Simulation summary

compound  system  functional  remark  result
amorphous indium gallium zinc oxide with an atomic ratio of In:Ga:Zn = 1:1:2  O atom (neighbours Ga at 1.85 Å (which has 4 O), Zn at 1.89 Å (4 O), In at 2.10 Å (4 O); 3.13 Å from the defect) at an O vacancy (charge +1; the missing O was bonded to 1 In, 1 Ga and 1 Zn; nearest metals Ga at 1.6 Å, In at 2.0 Å, Zn at 2.4 Å, Zn at 3.2 Å and Zn at 3.3 Å)  r²SCAN  a learned potential made the glass; this form is never the stable one in HSE06  site-projected s spin magnetisation (PAW sphere) 0.005 electrons; p-orbital spin population in the atom's PAW sphere 0.046 electrons
gas-phase dissociative ionization e⁻ + CoMe(CO)2 → Co(CO)2⁺ + CH3 + 2 e⁻  -  r²SCAN-D4//ωB97X-D3(BJ)  not checked against measurements  reaction threshold energy from thermochemistry at 0 K 9.12 eV
aqueous [Co(C5H7O2)(H2O)4]²⁺  octahedral, quintet, ligand bound by 2 carbonyl O; ligand, in any protonation state: acetylacetonate  ωB97M-V/SMD//B3LYP-D4 with 12 explicit outer waters  a ligand is largely a radical, so the oxidation state is only formal  summed IAO partial charge of the outer waters 0.43 e
SnCl4 adsorbed on the amorphous Al2O3 surface carrying 7.2 OH per square nanometre  coverage 0.90 per nm², intact  RPBE-D3//r²SCAN+rVV10  not checked against measurements; one small patch, and a learned potential made the glass; the surface is metastable, as it has a lower form  E_slab+ads − E_slab − E_ads,free -1.12 eV
Ta adatom on free-standing 1L 1H-MoS2 with one V_Mo point defect  where it lands  r²SCAN+rVV10  -  atoms-in-molecules (AIM) charge on Ta 1.88 e; Ta magnetic moment (Hirshfeld) 0.10 μB; net spin moment 1 μB; nearest-neighbour Ta–S distance 2.42 Å; nearest-neighbour Ta–Mo distance 3.17 Å
β-Si3N4(0001) surface with OH and NH densities of 6.0 and 6.0 nm⁻², respectively  dichlorobis(cyclopentadienyl)hafnium adsorbed, 1.50 nm² cell  transition-state theory on r²SCAN+rVV10  not checked against measurements; the slab has a lower form  Arrhenius E_des for intact molecular desorption at 250 °C 0.67 eV; log10 of the attempt frequency for molecular desorption in s⁻¹ at 250 °C 17.8; base-10 logarithm of the rate constant for desorption of the intact molecule in s⁻¹ at 150 °C 9.8; base-10 logarithm of the rate constant for desorption of the intact molecule in s⁻¹ at 250 °C 11.3; base-10 logarithm of the rate constant for desorption of the intact molecule in s⁻¹ at 350 °C 12.3; base-10 logarithm of the rate constant for desorption of the intact molecule in s⁻¹ at 450 °C 13.0
O vacancy near the amorphous Al2O3/amorphous InGa3Zn2O8 interface  1.7 Å into the amorphous InGa3Zn2O8 from interface 2, total charge 0, reaction: the O vacancy + H2 → 2 H on its cations  r²SCAN  one path at one site in one model; more than one step, with one saddle converged; not checked against measurements  TS energy referenced to the separated reactants, neutral site and gas-phase H2 1.56 eV
amorphous indium gallium zinc oxide with an atomic ratio of In:Ga:Zn = 4:2:3  O atom (bonded to 2 In and 1 Zn; 2.85 Å from the defect) at an O vacancy holding one H (charge +1; as H on metal; the missing O was bonded to 2 In and 2 Zn; nearest metals In at 2.0 Å, Zn at 2.2 Å, In at 2.3 Å, Zn at 2.6 Å and In at 3.4 Å)  r²SCAN  such values missed their lab check; a learned potential made the glass  C_Q (e²qQ/h) of ¹⁷O 6.01 MHz; EFG asymmetry parameter η 0.21
the gas-phase dissociation TiClBr⁻ → TiBr⁻ + Cl  -  ωB97M-V//ωB97X-D3(BJ)  not checked against measurements; a ground state's spin is unsure; the ion may have a lower form  fragmentation energy at 0 K 5.11 eV
clean Mo(110)  reaction MoO2Cl2 → MoO2Cl* + Cl* at a full inhibitor layer of acetylacetone (enol) (bound by Hacac → C5H7O2* + ½ H2; 3.3 per nm²), 1.54 nm² cell  optB88-vdW//r²SCAN+rVV10  not checked against measurements; an unconfirmed saddle; the adsorbed precursor is ionized, so this holds only at about one per cell  barrier height measured from the adsorbed state 1.34 eV
Si(100) 2×1 with both atoms of every dimer bearing one Cl  etch step (*Si)2(*SiCl)Si• + Br2(g) → (*Si)2(*SiCl)SiBr + Br(g) (the dangling bond taking Br from Br2), 1.18 nm² cell  rev-vdW-DF2//r²SCAN+rVV10  not checked against measurements  E_des of the gaseous product 0.42 eV
gas-phase fragmentation of the GeI3⁻ anion to I⁻ and neutral GeI2  -  ωB97M-V//ωB97X-D3(BJ)  not checked against measurements  fragmentation energy at 0 K 1.84 eV
the aqueous cleavage of the Si-H bond of SiF3-H by water  3 further explicit waters, in pure water, an alternative to the lowest path found, associative path  ωB97M-V/C-PCM//B3LYP-D4  this method missed its lab check; rough, as a constrained structure stands in for a saddle  largest free energy barrier at 25 °C measured from the reactants or any preceding minimum 73.6 kJ/mol
gaseous Si(SiH3)2  name: bis(silyl)silicon  ωB97M-V without VV10//ωB97X-D3(BJ)  not checked against measurements  average static electronic dipole polarizability 14.6 Å^3
gas-phase reaction Ru(Me-amd)2(CO)2 → Ru(Me-amd)(CH3)(CO)2 + CH3NCNCH3  Me-amd: N,N'-dimethylacetamidinate  RPBE//PBE0-D3(BJ)  not checked against measurements  ΔH_rxn at 298 K 116.8 kJ/mol
elementary step CHCH(C)O* + * → CHCHO* + C* on Ir(211)  -  RPBE//rev-vdW-DF2  not checked against measurements  reaction energy with each species adsorbed separately -0.94 eV